{"formula": "C54 Al2Ru(001) surface", "case": "film 6.6 angstroms in thickness", "xc": "hybrid DFT (HSE06)", "remark": "doubtful", "E_vac − E_F [eV]": 4.3}
{"formula": "As4Nb5Pd4", "case": "(110) slab, around 7 Å in thickness", "xc": "DFT (r2SCAN)", "E_vac − E_F [eV]": 4.1}
{"formula": "Sb2Ti5Zn(101) surface", "sg": "I4/mcm, no. 140", "case": "film 9.2 angstroms in thickness", "xc": "DFT (r2SCAN)", "E_vac − E_F [eV]": 3.8}
{"formula": "SbSiTi(100) surface", "sg": "P4/nmm, no. 129", "case": "film 7.2 angstroms in thickness", "xc": "SOGGA", "E_vac − E_F [eV]": 4.2}
{"formula": "Au4NiZn3(110) surface", "sg": "P4/mmm, no. 123", "case": "film 11.1 angstroms in thickness", "xc": "hybrid DFT (HSE06)", "E_vac − E_F [eV]": 4.8}
{"formula": "1T-NbTe2", "case": "2D form, N = 4 layers", "xc": "DFT (LDA)", "E_vac − E_F [eV]": 4.9}
{"formula": "TiWCr2N2", "sg": "P4mm", "case": "(110) surface, 4.1 Å film", "xc": "DFT (PBEsol)", "E_vac − E_F [eV]": 4.1}
{"formula": "Hf3ZrS4Te4", "sg": "Pm", "case": "sheet, 1 layer", "xc": "mBEEF", "E_vac − E_F [eV]": 5.2}
{"formula": "CTaZr(110) surface", "sg": "C2/m, no. 12", "case": "film 6.1 angstroms in thickness", "xc": "r²SCAN+SOC", "E_vac − E_F [eV]": 2.9}
{"formula": "NiRh4(001) surface", "sg": "I4/mmm, no. 139", "case": "film 18.2 angstroms in thickness", "xc": "hybrid DFT (HSE06)", "E_vac − E_F [eV]": 5.2}
{"formula": "Co2GeTi(110) surface", "sg": "Fm-3m, no. 225", "case": "film 8.2 angstroms in thickness", "xc": "DFT (r2SCAN)", "remark": "doubtful", "E_vac − E_F [eV]": 4.4}
{"formula": "GaSi3Y3(010) surface", "sg": "Imm2, no. 44", "case": "film 10.4 angstroms in thickness", "xc": "DFT (r2SCAN)", "E_vac − E_F [eV]": 3.9}
{"formula": "Ac4Cl5Co(100) surface", "sg": "Immm, no. 71", "case": "film 6.0 angstroms in thickness", "xc": "DFT (r2SCAN)", "E_vac − E_F [eV]": 2.5}
{"formula": "ordered SnS1.2Se0.8", "case": "substitutional As impurity at the S site (site 2 of 3) in a sheet, 1 in every 12 substituted", "xc": "hybrid DFT (HSE06)", "E_vac − E_F [eV]": 6.5}
{"formula": "HfSi2Ta3(110) surface", "sg": "Fmm2, no. 42", "case": "film 4.4 angstroms in thickness", "xc": "r²SCAN+SOC", "E_vac − E_F [eV]": 4.0}
{"formula": "ordered Ge2.5Si1.5C(010) surface", "sg": "Imm2, no. 44", "case": "film 3.6 angstroms in thickness", "xc": "DFT (PBEsol)", "E_vac − E_F [eV]": 4.4}